Calculated properties

Within PBEsol, CaInAlCl5F in P1, triclinic is found to have an average high-frequency dielectric constant of 3.235 and an isotropically averaged refractive index n(λ → ∞) of 1.799.
Cs2Li2Cd2TeSe3 in C2, monoclinic was studied in PBEsol, where its average high-frequency dielectric constant equals 5.558 and its isotropically averaged refractive index n(λ → ∞) equals 2.357.
Within PBEsol, LiAgGa2Te4 in I-4, tetragonal (remark: doubtful) is found to have an average high-frequency dielectric constant of 9.562 and an isotropically averaged refractive index n(λ → ∞) of 3.092.
Within r²SCAN, Sr3SeTe2 in C2/m, monoclinic is found to have an average high-frequency dielectric constant of 5.152 and an isotropically averaged refractive index n(λ → ∞) of 2.270.
SrPtH4 in Immm, orthorhombic was studied in PBEsol, where its average high-frequency dielectric constant equals 5.715 and its isotropically averaged refractive index n(λ → ∞) equals 2.391.
SrPdO3 in P63mc, hexagonal was studied in PBEsol, where its average high-frequency dielectric constant equals 5.675 and its isotropically averaged refractive index n(λ → ∞) equals 2.382.
As measured, Ta2O5 (phase not stated) at ambient pressure has an electronic permittivity of 4.84 (refractive index squared) and a refractive index of 2.27 (at 488 nm). Within SOGGA, B-Ta2O5 in C2/c, monoclinic (at p = 9 GPa) is found to have an average high-frequency dielectric constant of 5.849 and an isotropically averaged refractive index n(λ → ∞) of 2.418.
PbAlBHfSe6 in R3, rhombohedral was studied in PBEsol (remark: doubtful), where its average high-frequency dielectric constant equals 10.38 and its isotropically averaged refractive index n(λ → ∞) equals 3.221.
CdHe2TiF6 in Fm-3m, cubic was studied in LDA, where its average high-frequency dielectric constant equals 2.480, its isotropically averaged refractive index n(λ → ∞) equals 1.575 and its birefringence (ne − no) equals 0.000.
Within r²SCAN, beta-PtI2 (remark: doubtful: differences from other cells or methods may come from unequal k-meshes, smearings or other settings) is found to have an average high-frequency dielectric constant of 7.409.
Within AM05, NaInO2 in P63/mmc, hexagonal (same cell size and shape as NaYO2) is found to have an average high-frequency dielectric constant of 4.123, an isotropically averaged refractive index n(λ → ∞) of 2.030 and a birefringence (ne − no) of -0.287.
Within PBEsol, Na4H2O2BrCl in Pm, monoclinic is found to have an average high-frequency dielectric constant of 2.641 and an isotropically averaged refractive index n(λ → ∞) of 1.625.